With r2SCAN, we obtain for I migration by the interstitial mechanism in RhSi [Pnma] (at rest I takes a site of Si and pushes that atom out) (remark: not checked against measurements; the lowest interstitial has a host atom off its site, which may take a high barrier to reach; the small cell strains the interstitial, raising its energy; the small cell strains the saddle, raising its energy; a lower path may have been missed) a classical (100) in-plane migration barrier (no ZPE) of 3.02 eV and an energy barrier to diffusion parallel to the (100) plane including zero-point vibrational energy of 3.01 eV.